Relaxed structures from a DFT study of these cases:
- an O vacancy with added NH near the interface of HfO2 on Si(001)
- an O vacancy near the interface of HfO2 on Si(001)

They can include metastable forms and reference structures, such as a clean host or a free molecule. Learned potentials proposed many of the starting structures, and made any amorphous part.

A periodic cell (H5Hf39NO89Si104), relaxed in r2SCAN:
238
Lattice="10.8885 0 0 0 10.8885 0 -0.3885 -0.5417 31.6355" pbc="T T T"
O 1.34 9.345 0.158
O 1.196 4.142 0.28
Si 7.644 8.38 0.378
Si 0.168 10.473 0.393
Si 5.369 10.712 0.43
Si 2.415 3.07 0.534
Si 7.455 3.176 0.73
Si 5.836 4.969 0.718
Si 10.876 5.186 0.651
Si 2.403 8.215 0.682
Si 1.243 1.309 1.668
Si 9.335 9.472 1.688
Si 6.546 1.336 1.841
Si 9.31 4.022 1.922
Si 3.983 4.102 1.923
Si 6.703 6.79 1.89
Si 3.937 9.498 1.875
Si 1.15 6.744 1.965
Si 8.024 -0.023 3.104
Si 10.735 2.598 3.136
Si 2.557 0.013 3.167
Si 5.29 8.12 3.221
Si 10.637 8.149 3.196
Si 5.227 2.656 3.279
Si 2.596 5.439 3.268
Si 8.057 5.468 3.29
Si 9.364 1.3 4.535
Si 1.197 4.011 4.522
Si 1.165 9.522 4.514
Si 6.674 9.513 4.519
Si 3.881 1.312 4.619
Si 6.635 4.061 4.569
Si 3.921 6.803 4.618
Si 9.389 6.8 4.648
Si 5.298 -0.045 5.909
Si 10.707 -0.039 5.918
Si 2.531 2.692 5.944
Si 8.013 2.686 5.899
Si 5.277 5.414 5.948
Si 10.763 5.394 5.92
Si 2.528 8.17 5.913
Si 7.994 8.165 5.936
Si 1.17 1.331 7.283
Si 6.646 1.327 7.278
Si 9.373 4.048 7.263
Si 3.906 4.051 7.304
Si 1.209 6.772 7.291
Si 6.64 6.795 7.284
Si 3.919 9.502 7.27
Si 9.357 9.501 7.306
Si 2.558 -0.019 8.615
Si 5.281 2.683 8.646
Si 10.717 2.699 8.643
Si 8.017 5.426 8.608
Si 5.263 8.136 8.64
Si 10.718 8.124 8.647
Si 7.994 -0.029 8.664
Si 2.56 5.42 8.671
Si 3.893 1.327 10.005
Si 9.364 1.345 10.004
Si 1.184 4.052 10.024
Si 6.657 4.081 9.965
Si 3.935 6.775 10.025
Si 9.363 6.755 10.013
Si 1.217 9.497 9.972
Si 6.61 9.493 10.017
Si -0.128 -0.02 11.322
Si 8.016 2.746 11.329
Si 5.234 -0.033 11.376
Si 2.552 2.697 11.385
Si 5.297 5.393 11.366
Si 10.723 5.41 11.402
Si 7.96 8.088 11.353
Si 2.566 8.151 11.352
Si 6.582 1.438 12.623
Si 9.363 9.492 12.595
Si 3.937 4.046 12.745
Si 1.249 6.772 12.72
Si 1.197 1.328 12.751
Si 9.359 4.054 12.78
Si 6.626 6.724 12.777
Si 3.885 9.479 12.776
Si 7.989 0.051 13.8
Si 10.707 8.137 13.971
Si 2.566 0.009 14.149
Si -0.133 2.703 14.134
Si 5.277 2.702 14.143
Si 2.64 5.441 14.119
Si 5.239 8.078 14.118
Si 7.954 5.337 14.183
Si 6.678 9.603 15.134
Si 9.233 1.321 15.302
Si 9.393 6.773 15.372
Si 1.111 9.512 15.391
Si 1.361 4 15.482
Si 3.96 1.318 15.559
Si 6.568 4.029 15.648
Si 4.029 6.681 15.654
Si 8.082 8.361 16.44
Si 10.296 -0.276 16.585
Si 0.049 5.535 16.63
H 1.164 6.777 16.592
Si 2.273 7.906 16.597
Si 5.534 -0.017 16.735
Si 7.671 2.285 16.79
Si 2.947 2.942 16.958
Si 5.121 5.116 17.249
O 9.172 9.468 17.195
O 6.637 1.085 17.32
O 6.929 7.689 17.312
N 4.024 3.941 17.816
O 4.954 9.891 17.932
H 8.381 2.809 17.982
O 10.53 0.413 18.051
H 2.228 8.133 18.053
O 2.188 2.17 18.178
O -0.144 5.265 18.175
O 5.818 5.792 18.581
Hf 5.973 7.995 19.061
Hf 9.191 10.231 19.345
O 7.717 8.956 19.401
Hf 0.957 1.37 19.491
O 1.652 10.267 19.548
O 3.903 7.907 19.578
Hf 3.674 10.034 19.711
O 10.529 2.815 19.812
O 8.052 0.91 19.905
O 4.3 1.11 19.889
O 8.576 6.147 19.85
Hf 3.931 3.244 20.04
Hf 10.078 4.828 20.029
O 5.984 3.037 20.072
O 10.12 8.731 20.29
O 2.457 4.569 20.485
Hf 6.827 4.983 20.47
O 5.495 9.772 20.606
O 8.491 3.782 20.719
O 10.451 0.35 20.818
Hf 6.208 0.993 20.768
O 6.523 7.157 20.796
O 4.799 5.088 21.022
O 2.064 1.971 21.064
Hf 3.333 6.631 21.142
Hf 8.41 7.851 21.201
Hf 9.203 1.994 21.422
Hf 0.851 9.565 21.484
O 0.35 5.265 21.561
O 1.512 7.639 21.58
O 2.94 10.098 21.635
O 7.679 9.849 21.869
O 7.302 1.959 22.21
O 4.015 2.911 22.222
Hf 1.697 3.795 22.282
O 4.406 7.705 22.324
O 9.13 6.314 22.423
O 6.87 4.939 22.514
O 5.247 0.491 22.63
O -0.213 2.819 22.569
Hf 3.217 0.905 22.723
Hf 5.725 9.117 22.726
O 10.164 8.702 22.831
O 3.036 5.457 22.933
Hf 0.158 6.748 23.01
Hf 4.987 4.51 23.209
O 1.035 -0.282 23.293
O 7.426 7.957 23.276
O 9.215 0.782 23.411
O 2.043 2.247 23.695
Hf 8.632 9.757 23.723
Hf 7.821 6.001 24.03
Hf 0.214 1.478 24.101
Hf 6.793 1.494 24.116
O 0.872 5.039 24.074
O 1.631 7.732 24.345
O 5.94 3.238 24.425
O 6.692 10.359 24.39
O 3.303 -0.238 24.483
O 5.714 5.99 24.522
O 4.984 8.6 24.744
O 9.934 6.654 24.846
Hf 2.621 6.003 24.954
O 3.648 4.244 25.085
O 8.548 4.411 25.223
Hf 1.659 9.589 25.25
O 0.252 2.862 25.55
O 5.156 1.318 25.614
O 8.862 9.616 25.713
O 0.738 0.407 25.812
O 8.002 1.516 25.782
Hf 10.523 4.806 25.774
O 7.654 7.03 25.86
Hf 4.774 10.268 25.891
Hf 5.677 7.26 26.09
Hf 4.405 3.002 26.382
O 3.664 6.846 26.493
O 1.417 5.666 26.555
Hf 9.412 7.772 26.577
O 0.35 8.714 26.732
O 3.055 9.495 26.786
Hf 7.814 3.292 26.872
O 5.952 4.19 26.9
O 6.237 9.209 27.047
Hf 8.015 -0.131 27.322
O 2.528 2.696 27.338
Hf 0.495 1.831 27.369
O 9.79 3.388 27.373
O 9.904 5.996 27.521
O 4.499 0.325 27.949
O 9.829 0.5 27.87
O 7.11 1.706 28.037
Hf 2.341 6.675 28.121
O 6.119 6.738 28.111
O 8.901 8.9 28.223
O 1.443 0.225 28.563
O 3.689 5.298 28.679
Hf -0.062 9.723 28.684
O 4.744 2.958 28.773
O 7.835 4.332 28.754
Hf 3.129 9.935 28.806
Hf 5.865 4.896 28.882
Hf 10.114 4.633 29.029
O 1.648 8.465 29.002
O 0.554 2.981 29.1
Hf 2.532 3.622 29.149
O 6.942 -0.441 29.198
O 1.217 5.373 29.193
Hf 6.371 8.482 29.172
Hf 5.638 1.17 29.281
O 4.39 8.452 29.254
O 7.491 7.355 30.489
O 10.214 10.235 30.516
O 4.437 -0.024 30.659
O 2.793 2.434 30.741
O 5.364 4.867 30.801
H 7.284 2.295 30.889
O 9.779 5.124 30.923
H 2.669 6.993 31.165
O 6.098 9.021 31.59

A periodic cell (H5Hf39NO89Si104, charge +2), relaxed in r2SCAN:
238
Lattice="10.8885 0 0 0 10.8885 0 -0.3885 -0.5417 31.6355" pbc="T T T"
O 1.27 9.25 0.144
O 1.184 4.058 0.249
Si 7.613 8.292 0.402
Si 0.148 10.423 0.421
Si 5.317 10.624 0.447
Si 2.409 2.996 0.531
Si 7.406 3.103 0.735
Si 5.79 4.901 0.748
Si 10.878 5.108 0.666
Si 2.348 8.137 0.686
Si 1.235 1.235 1.687
Si 9.299 9.402 1.688
Si 6.51 1.247 1.837
Si 9.287 3.937 1.907
Si 3.946 4.019 1.947
Si 6.672 6.708 1.915
Si 3.887 9.406 1.886
Si 1.128 6.656 1.992
Si 10.698 2.508 3.141
Si 7.978 10.77 3.114
Si 5.244 8.027 3.238
Si 10.592 8.057 3.201
Si 2.521 10.807 3.19
Si 5.185 2.556 3.286
Si 2.556 5.341 3.299
Si 8.028 5.366 3.298
Si 9.326 1.201 4.54
Si 1.152 3.908 4.544
Si 1.122 9.418 4.525
Si 6.631 9.413 4.535
Si 3.848 1.209 4.636
Si 6.6 3.954 4.575
Si 3.884 6.699 4.642
Si 9.352 6.701 4.658
Si 7.968 2.574 5.909
Si 10.716 5.289 5.939
Si 2.477 8.057 5.93
Si 5.254 10.734 5.929
Si 10.659 10.738 5.928
Si 2.485 2.573 5.96
Si 5.235 5.295 5.963
Si 7.946 8.052 5.952
Si 1.128 1.201 7.301
Si 6.603 1.213 7.294
Si 3.857 3.929 7.318
Si 9.324 3.933 7.275
Si 1.162 6.657 7.317
Si 6.595 6.672 7.301
Si 3.873 9.384 7.28
Si 9.313 9.385 7.321
Si 10.67 2.576 8.644
Si 7.962 5.296 8.63
Si 5.204 8.007 8.648
Si 2.506 10.722 8.639
Si 5.223 2.553 8.665
Si 2.509 5.289 8.69
Si 10.663 8.003 8.675
Si 7.944 10.737 8.677
Si 3.841 1.179 10.022
Si 9.322 1.225 10.006
Si 1.127 3.915 10.04
Si 6.587 3.954 9.987
Si 3.879 6.645 10.042
Si 9.308 6.621 10.036
Si 1.175 9.347 10.018
Si 6.56 9.353 10.018
Si 10.713 -0.138 11.331
Si 7.962 2.616 11.329
Si 2.491 2.545 11.393
Si 5.233 5.276 11.393
Si 10.665 5.268 11.425
Si 7.891 7.947 11.368
Si 2.492 7.953 11.416
Si 5.174 10.684 11.384
Si 6.55 1.265 12.593
Si 9.333 9.336 12.57
Si 3.849 3.919 12.738
Si 1.132 1.204 12.784
Si 9.271 3.943 12.794
Si 1.177 6.555 12.824
Si 6.561 6.595 12.825
Si 3.84 9.286 12.796
Si 7.958 -0.126 13.775
Si 5.261 2.598 14.041
Si 10.626 7.995 13.995
Si 2.481 -0.204 14.122
Si 10.652 2.597 14.145
Si 7.923 5.257 14.243
Si 5.134 7.869 14.212
Si 2.541 5.142 14.271
Si 6.657 9.415 15.103
Si 3.95 1.167 15.341
Si 9.197 1.159 15.27
Si 1.107 9.266 15.419
Si 9.362 6.679 15.493
Si 6.51 3.877 15.597
Si 0.99 3.917 15.695
Si 3.871 6.451 15.772
Si 5.552 -0.052 16.534
Si 8.051 8.292 16.526
Si 10.357 10.499 16.526
Si 7.661 2.182 16.719
Si 1.964 7.498 16.701
Si 0.235 5.848 16.83
O 1.495 2.867 16.979
Si 3.073 2.284 17.151
Si 5.015 4.785 17.249
O 9.158 9.463 17.248
O 6.61 1 17.283
O 6.912 7.695 17.509
O 4.859 9.948 17.744
H 8.353 2.72 17.92
N 4.02 3.484 17.87
O -0.162 0.334 17.995
H 2.089 7.979 18.107
O 2.665 1.084 18.281
O 0.022 5.58 18.433
O 5.712 5.372 18.622
Hf 5.905 8.4 19.064
Hf 0.868 1.813 19.243
H 1.995 5.394 19.276
Hf 9.226 10.384 19.262
Hf 3.758 10.537 19.449
O 7.737 9.145 19.467
O 10.365 3.088 19.596
O 3.848 8.356 19.61
O 2.816 5.419 19.788
O 8.486 6.328 19.856
O 8.165 1.029 19.992
Hf 4.047 3.615 20.052
Hf 10.047 5.097 20.155
O 5.571 10.207 20.201
O 4.27 1.429 20.334
O 6.05 3.171 20.265
Hf 6.812 5.14 20.441
O 10.029 8.978 20.426
O 2.014 2.893 20.508
O -0.14 0.611 20.586
O 6.378 7.349 20.729
Hf 6.275 1.169 20.876
O 8.512 3.96 20.853
O 2.442 -0.299 21.031
O 4.8 5.329 21.141
Hf 3.375 7.044 21.12
Hf 8.263 7.99 21.201
Hf 9.268 2.17 21.403
O 0.633 5.369 21.494
O 1.495 7.885 21.566
Hf 0.649 9.71 21.633
O 7.514 9.976 21.998
O 3.834 3.198 22.243
O 9.27 6.431 22.296
O 4.252 8.315 22.313
O 7.45 2.021 22.362
Hf 1.805 3.914 22.426
O -0.101 2.917 22.54
O 6.895 5.114 22.531
O 5.278 0.573 22.666
Hf 3.23 0.84 22.654
O 3.053 5.746 22.904
Hf 0.259 6.821 23.013
O 10.228 8.812 23.014
Hf 5.742 9.289 23.05
O 9.49 0.698 23.218
Hf 4.988 4.718 23.221
O 1.238 -0.207 23.318
O 7.487 8.02 23.293
O 2.093 2.194 23.574
Hf 8.651 9.854 23.779
Hf 7.904 6.069 24.041
Hf 0.265 1.533 24.11
O 0.933 5.103 24.078
Hf 6.719 1.631 24.211
O 1.671 7.821 24.339
O 3.507 -0.288 24.352
O 5.829 3.341 24.418
O 6.701 -0.401 24.573
O 5.78 6.083 24.562
O 9.987 6.689 24.814
O 5.091 8.618 24.884
O 3.606 4.353 25.035
Hf 2.663 6.14 25.019
O 8.593 4.485 25.249
Hf 1.729 9.64 25.29
O 0.346 2.938 25.522
O 5.116 1.413 25.706
O 8.077 1.653 25.688
O 8.892 9.684 25.74
O 0.831 0.489 25.789
Hf -0.304 4.871 25.802
O 7.742 7.105 25.864
Hf 4.841 10.333 26.018
Hf 5.785 7.265 26.217
Hf 4.439 3.157 26.376
O 3.732 6.932 26.533
O 1.463 5.792 26.59
Hf 9.511 7.822 26.591
O 0.408 8.807 26.677
O 3.088 9.611 26.789
Hf 7.896 3.338 26.922
O 6.038 4.262 26.915
O 6.277 9.213 27.137
O 2.6 2.759 27.344
Hf 8.081 -0.153 27.396
Hf 0.57 1.89 27.378
O 9.886 3.458 27.364
O 9.953 6.053 27.536
O 9.888 0.566 27.856
O 4.589 0.285 28.027
O 7.164 1.673 28.002
O 6.201 6.745 28.191
Hf 2.503 6.752 28.224
O 9.005 8.952 28.226
O 1.503 0.292 28.564
O 3.799 5.269 28.627
Hf -0.009 9.794 28.734
O 4.846 2.946 28.785
O 7.903 4.305 28.794
Hf 3.157 9.996 28.9
Hf 5.947 4.887 28.961
O 1.65 8.535 29.004
O 0.635 3.025 29.097
Hf 10.237 4.687 29.059
O 4.27 8.316 29.141
Hf 2.62 3.636 29.19
O 1.333 5.414 29.223
O 7.005 -0.462 29.267
Hf 5.739 1.179 29.34
Hf 6.293 8.484 29.281
O 7.454 7.299 30.49
O 10.249 10.278 30.536
O 4.414 -0.146 30.62
O 2.824 2.385 30.739
O 5.315 4.828 30.828
H 7.21 2.235 30.87
O 9.827 5.113 30.928
H 2.616 6.934 31.153
O 6.022 8.913 31.552

A periodic cell (H5Hf39NO89Si104, charge +2), relaxed in r2SCAN:
238
Lattice="10.8885 0 0 0 10.8885 0 -0.3885 -0.5417 31.6355" pbc="T T T"
O 1.236 9.317 0.16
O 1.136 4.111 0.257
Si 7.578 8.338 0.398
Si 0.093 10.472 0.432
Si 5.29 10.649 0.439
Si 2.373 3.064 0.534
Si 7.372 3.152 0.727
Si 5.768 4.954 0.71
Si 10.834 5.171 0.654
Si 2.308 8.198 0.697
Si 1.184 1.306 1.677
Si 9.247 9.462 1.697
Si 6.457 1.306 1.824
Si 9.236 4.012 1.901
Si 3.908 4.107 1.929
Si 6.617 6.767 1.902
Si 3.842 9.475 1.891
Si 1.071 6.726 1.988
Si 7.926 -0.042 3.109
Si 10.652 2.589 3.132
Si 2.47 -0.002 3.182
Si 5.199 8.099 3.232
Si 10.54 8.128 3.202
Si 5.135 2.632 3.266
Si 2.512 5.424 3.285
Si 7.972 5.44 3.291
Si 9.266 1.294 4.528
Si 1.101 4.002 4.53
Si 1.062 9.506 4.516
Si 6.573 9.501 4.527
Si 3.789 1.303 4.625
Si 6.536 4.035 4.564
Si 3.822 6.792 4.632
Si 9.289 6.785 4.654
Si 5.194 -0.057 5.919
Si 10.597 -0.053 5.914
Si 2.431 2.678 5.948
Si 7.908 2.669 5.901
Si 5.17 5.389 5.945
Si 10.66 5.382 5.929
Si 2.415 8.153 5.92
Si 7.888 8.151 5.942
Si 1.056 1.319 7.275
Si 6.537 1.319 7.288
Si 3.787 4.045 7.316
Si 9.258 4.038 7.263
Si 1.091 6.767 7.309
Si 6.526 6.772 7.275
Si 3.801 9.49 7.267
Si 9.244 9.496 7.312
Si 2.435 -0.033 8.607
Si 10.596 2.68 8.634
Si 7.903 5.42 8.609
Si 5.133 8.102 8.62
Si 7.876 -0.04 8.677
Si 5.17 2.685 8.654
Si 2.423 5.401 8.692
Si 10.594 8.123 8.665
Si 3.755 1.33 9.984
Si 9.253 1.342 10.014
Si 1.012 4.042 10.041
Si 6.55 4.084 9.978
Si 3.81 6.757 10.028
Si 9.222 6.759 10.028
Si 1.092 9.505 9.984
Si 6.475 9.452 9.989
Si 5.1 -0.06 11.309
Si 7.926 2.764 11.342
Si 2.426 8.128 11.344
Si 10.632 -0.019 11.352
Si 2.389 2.676 11.369
Si 5.182 5.394 11.378
Si 10.533 5.396 11.438
Si 7.806 8.08 11.373
Si 6.495 1.37 12.519
Si 9.224 9.474 12.602
Si 3.797 4.016 12.687
Si 1.079 6.776 12.712
Si 3.73 9.502 12.726
Si 1.039 1.358 12.795
Si 6.485 6.717 12.836
Si 9.161 4.087 12.901
Si 7.896 0.081 13.799
Si 5.105 2.541 13.963
Si 10.497 8.08 13.992
Si 2.372 -0.062 14.132
Si 2.494 5.399 14.061
Si 5.139 8.187 14.095
Si 10.663 2.795 14.22
Si 7.686 5.339 14.381
Si 6.621 9.632 15.165
Si 9.077 1.427 15.306
Si 3.862 1.186 15.445
Si 3.541 7.031 15.407
Si 0.896 9.478 15.375
Si 9.304 6.707 15.527
Si 1.279 4.121 15.602
Si 6.106 3.775 15.656
Si 10.204 -0.154 16.531
Si 8.046 8.412 16.48
Si 3.136 3 16.707
Si 1.728 7.761 16.698
Si 5.469 0.001 16.752
Si 7.495 2.321 16.826
N 4.671 4.007 16.783
Si 0.24 5.869 16.84
H 4.239 6.492 16.896
O 9.1 9.604 17.218
O 6.528 1.093 17.429
O 6.853 7.834 17.385
Si 4.589 5.288 17.918
O 10.611 0.53 17.986
H 8.189 2.951 17.977
H 2.216 8.162 18.038
O 4.898 9.991 18.015
O 2.664 2.448 18.216
O -0.014 5.444 18.382
O 5.878 5.852 18.707
O 3.422 4.928 18.961
Hf 6.08 8.128 19.185
Hf 1.101 1.579 19.321
Hf 9.318 10.292 19.313
O 7.892 8.948 19.45
O 1.813 10.532 19.458
O 10.543 2.884 19.75
O 3.997 8.022 19.675
Hf 3.731 10.111 19.748
O 8.59 6.169 19.826
O 8.159 0.948 19.89
O 5.986 3.072 20.036
O 4.319 1.163 20.148
Hf 3.972 3.264 20.175
Hf 10.176 4.909 20.155
O 10.33 8.793 20.165
Hf 6.899 5.037 20.503
O 5.653 9.85 20.627
Hf 6.328 1.044 20.746
O 8.534 3.815 20.695
O 10.632 0.459 20.786
O 2.067 2.605 20.795
O 6.618 7.24 20.931
O 4.776 5.087 21.156
Hf 8.646 7.82 21.162
Hf 3.51 6.823 21.285
Hf 9.309 2.061 21.379
O 0.916 5.186 21.411
Hf 0.831 9.607 21.507
O 1.667 7.722 21.582
O 2.813 10.29 21.714
O 7.993 9.798 21.842
O 7.385 2.004 22.16
O 9.464 6.056 22.217
O 3.951 2.953 22.327
O 4.478 7.939 22.42
O 6.977 4.945 22.527
O -0.14 2.852 22.631
Hf 1.806 3.71 22.58
O 10.237 8.455 22.607
O 5.47 0.456 22.683
Hf 6.085 9.102 22.736
Hf 3.502 0.807 22.885
O 3.119 5.508 22.979
Hf 0.401 6.66 22.951
Hf 5.11 4.505 23.302
O 7.741 7.867 23.253
O 9.194 0.895 23.428
O 0.578 10.336 23.517
O 2.021 1.943 23.624
Hf 8.992 9.753 23.687
Hf 8.012 5.954 24.014
Hf 7.019 1.417 24.095
O 0.979 4.965 24.113
Hf 0.166 1.432 24.202
O 7.053 10.29 24.242
O 6.035 3.134 24.389
O 1.71 7.669 24.367
O 3.293 -0.359 24.494
O 5.84 5.981 24.524
O 10.038 6.608 24.775
O 5.238 8.672 24.756
Hf 2.743 5.992 25.039
O 3.721 4.164 25.086
O 8.656 4.363 25.241
Hf 1.614 9.514 25.337
O 5.219 1.204 25.576
O 0.373 2.857 25.575
O 9.04 9.587 25.686
O 8.127 1.464 25.829
Hf -0.27 4.795 25.818
O 7.785 6.977 25.835
O 0.828 0.415 25.881
Hf 4.744 10.203 25.99
Hf 5.832 7.267 26.096
Hf 4.514 2.916 26.41
O 3.807 6.887 26.481
O 1.536 5.686 26.598
Hf 9.501 7.746 26.592
O 0.438 8.65 26.779
O 3.046 9.483 26.845
Hf 7.918 3.252 26.927
O 6.045 4.128 26.895
O 6.306 9.2 27.069
Hf 8.088 -0.175 27.34
Hf 0.584 1.817 27.431
O 2.634 2.659 27.354
O 9.902 3.382 27.403
O 9.999 5.977 27.518
O 9.888 0.486 27.9
O 4.544 0.282 27.991
O 7.153 1.645 28.041
O 6.234 6.719 28.101
Hf 2.523 6.74 28.195
O 8.977 8.877 28.208
O 1.479 0.224 28.633
O 3.816 5.277 28.624
O 4.833 2.914 28.776
O 7.91 4.287 28.758
Hf -0.037 9.716 28.782
Hf 5.958 4.87 28.894
Hf 3.143 9.947 28.913
O 0.676 3.006 29.118
Hf 10.272 4.651 29.06
O 4.305 8.29 29.13
O 1.661 8.486 29.077
O 6.978 -0.5 29.232
Hf 2.655 3.626 29.161
O 1.356 5.408 29.214
Hf 6.321 8.442 29.215
Hf 5.715 1.125 29.328
O 7.441 7.316 30.5
O 10.163 10.269 30.545
O 4.378 -0.141 30.611
O 2.821 2.443 30.765
O 5.354 4.846 30.78
H 7.186 2.273 30.871
O 9.804 5.155 30.9
H 2.587 6.979 31.183
O 5.998 8.948 31.555

A periodic cell (H5Hf39NO89Si104), relaxed in r2SCAN:
238
Lattice="10.8885 0 0 0 10.8885 0 -0.3885 -0.5417 31.6355" pbc="T T T"
O 1.342 9.341 0.157
O 1.2 4.137 0.269
Si 7.638 8.373 0.37
Si 0.169 10.468 0.394
Si 5.36 10.702 0.429
Si 2.419 3.065 0.527
Si 10.879 5.179 0.648
Si 7.455 3.169 0.728
Si 5.837 4.964 0.714
Si 2.402 8.209 0.686
Si 1.248 1.304 1.669
Si 9.332 9.463 1.685
Si 6.545 1.327 1.838
Si 9.313 4.014 1.921
Si 3.985 4.093 1.921
Si 6.706 6.783 1.89
Si 3.936 9.488 1.882
Si 1.151 6.735 1.968
Si 8.024 -0.032 3.106
Si 10.739 2.591 3.141
Si 2.559 0.005 3.175
Si 5.294 8.111 3.228
Si 10.636 8.14 3.199
Si 5.228 2.647 3.281
Si 2.599 5.429 3.271
Si 8.062 5.46 3.293
Si 9.368 1.289 4.539
Si 1.204 4.002 4.531
Si 1.167 9.51 4.521
Si 6.679 9.503 4.528
Si 3.887 1.303 4.628
Si 6.64 4.05 4.575
Si 3.925 6.791 4.625
Si 9.395 6.79 4.657
Si 5.304 -0.056 5.922
Si 10.711 -0.05 5.927
Si 8.019 2.674 5.908
Si 10.772 5.384 5.934
Si 2.532 8.156 5.923
Si 8 8.156 5.949
Si 2.538 2.682 5.956
Si 5.283 5.403 5.957
Si 1.176 1.318 7.295
Si 6.656 1.315 7.294
Si 3.915 4.04 7.319
Si 9.383 4.033 7.275
Si 1.219 6.76 7.314
Si 6.647 6.782 7.296
Si 3.925 9.487 7.281
Si 9.365 9.49 7.322
Si 2.565 -0.035 8.626
Si 8.029 5.415 8.62
Si 8.004 -0.041 8.686
Si 5.291 2.673 8.664
Si 10.726 2.683 8.662
Si 2.574 5.405 8.697
Si 5.269 8.121 8.656
Si 10.726 8.116 8.669
Si 3.901 1.309 10.016
Si 9.378 1.33 10.034
Si 1.194 4.032 10.047
Si 6.674 4.07 9.982
Si 9.371 6.741 10.032
Si 1.229 9.488 9.997
Si 6.617 9.476 10.035
Si 3.954 6.76 10.056
Si -0.113 -0.033 11.362
Si 5.24 -0.049 11.392
Si 2.56 2.666 11.405
Si 8.031 2.74 11.355
Si 5.33 5.381 11.399
Si 10.736 5.399 11.421
Si 2.574 8.137 11.377
Si 7.964 8.07 11.376
Si 6.592 1.423 12.635
Si 9.374 9.461 12.618
Si 3.955 4.019 12.743
Si 1.258 6.757 12.748
Si 1.213 1.312 12.807
Si 9.377 4.049 12.809
Si 6.656 6.71 12.835
Si 3.897 9.465 12.799
Si 8.005 0.039 13.806
Si 10.705 8.11 14.016
Si 2.674 5.412 14.114
Si 2.566 -0.043 14.202
Si -0.111 2.721 14.177
Si 5.287 2.683 14.156
Si 5.235 8.062 14.152
Si 8.016 5.337 14.254
Si 6.701 9.583 15.138
Si 9.251 1.315 15.303
Si 1.361 4.055 15.525
Si 9.486 6.721 15.508
Si 1.132 9.426 15.453
Si 3.972 1.292 15.578
Si 6.581 4.019 15.652
Si 3.978 6.688 15.673
Si 8.12 8.346 16.439
Si 10.321 10.6 16.575
Si 5.57 -0.027 16.745
Si 0.464 5.869 16.717
Si 2.054 7.644 16.658
Si 7.69 2.281 16.791
Si 2.957 2.949 16.94
Si 5.12 5.137 17.214
O 9.172 9.486 17.207
O 6.667 1.077 17.34
O 6.947 7.688 17.302
N 4.032 3.956 17.8
O 10.531 0.435 18.04
H 8.402 2.817 17.98
O 5.005 9.886 17.959
H 2.185 8.032 18.08
O 2.212 2.233 18.219
O 0.36 5.406 18.406
O 5.804 5.809 18.564
H 1.241 5.133 18.764
Hf 5.969 8.005 19.017
Hf 9.176 10.26 19.317
O 7.702 8.979 19.391
Hf 0.926 1.409 19.471
O 1.652 10.311 19.54
O 3.907 7.931 19.577
O 8.575 6.136 19.723
Hf 3.67 10.047 19.689
O 10.506 2.884 19.783
O 8.039 0.937 19.909
O 4.287 1.129 19.873
Hf 3.906 3.254 19.97
O 5.964 3.057 20.059
Hf 10.013 4.861 20.159
O 10.111 8.763 20.265
O 2.414 4.595 20.384
Hf 6.79 5 20.435
O 5.482 9.806 20.625
O 10.437 0.38 20.797
Hf 6.187 1.015 20.758
O 8.457 3.804 20.793
O 6.538 7.156 20.759
O 4.769 5.111 20.99
O 2.03 1.978 21.057
Hf 3.336 6.669 21.131
Hf 8.397 7.891 21.172
Hf 9.183 1.991 21.433
Hf 0.848 9.594 21.457
O 0.388 5.281 21.59
O 1.505 7.665 21.561
O 2.937 10.106 21.621
O 7.686 9.855 21.853
O 7.286 1.959 22.216
O 3.956 2.956 22.187
Hf 1.717 3.795 22.263
O 9.136 6.302 22.323
O 4.42 7.715 22.32
O -0.213 2.838 22.549
O 6.837 4.965 22.492
O 5.223 0.528 22.63
Hf 3.195 0.914 22.708
Hf 5.723 9.147 22.718
O 10.159 8.716 22.812
O 3.016 5.477 22.907
Hf 0.163 6.778 23.004
Hf 4.962 4.534 23.186
O 7.434 7.961 23.247
O 1.035 -0.252 23.267
O 9.222 0.794 23.388
O 2.039 2.266 23.695
Hf 8.634 9.771 23.712
Hf 7.81 6.013 23.997
Hf 0.21 1.502 24.09
Hf 6.767 1.503 24.12
O 0.866 5.059 24.078
O 1.621 7.753 24.328
O 5.872 3.232 24.4
O 6.694 10.366 24.354
O 3.293 -0.219 24.48
O 5.714 5.996 24.51
O 4.981 8.617 24.739
O 9.905 6.668 24.805
Hf 2.605 6.019 24.948
O 3.63 4.27 25.071
O 8.532 4.422 25.207
Hf 1.647 9.607 25.245
O 0.242 2.88 25.541
O 5.165 1.315 25.639
O 8.849 9.633 25.701
O 0.722 0.423 25.796
O 7.99 1.53 25.77
Hf 10.51 4.824 25.759
O 7.647 7.046 25.831
Hf 4.747 10.271 25.902
Hf 5.674 7.269 26.079
Hf 4.402 3.02 26.357
O 3.659 6.861 26.481
O 1.404 5.696 26.55
Hf 9.398 7.786 26.563
O 0.334 8.729 26.712
O 3.031 9.511 26.786
Hf 7.813 3.302 26.875
O 5.951 4.197 26.885
O 6.227 9.218 27.039
Hf 8.003 -0.122 27.32
O 2.525 2.707 27.323
Hf 0.488 1.844 27.361
O 9.789 3.405 27.366
O 9.89 6.011 27.503
O 9.819 0.514 27.862
O 4.487 0.32 27.96
O 7.105 1.711 28.036
Hf 2.35 6.693 28.119
O 6.12 6.743 28.098
O 8.892 8.911 28.208
O 1.432 0.237 28.552
O 7.829 4.34 28.746
O 3.69 5.303 28.667
Hf -0.073 9.734 28.678
O 4.743 2.962 28.757
Hf 3.115 9.946 28.825
Hf 5.86 4.901 28.877
Hf 10.121 4.651 29.021
O 1.63 8.476 28.994
O 0.553 2.993 29.089
Hf 2.533 3.628 29.138
O 6.929 -0.44 29.192
O 1.218 5.386 29.181
O 4.361 8.433 29.224
Hf 6.349 8.483 29.171
Hf 5.631 1.175 29.282
O 7.478 7.353 30.475
O 10.217 10.231 30.513
O 4.42 -0.042 30.651
O 2.794 2.433 30.728
O 5.364 4.863 30.795
H 7.278 2.287 30.884
O 9.785 5.121 30.916
H 2.667 6.991 31.165
O 6.083 9.009 31.573
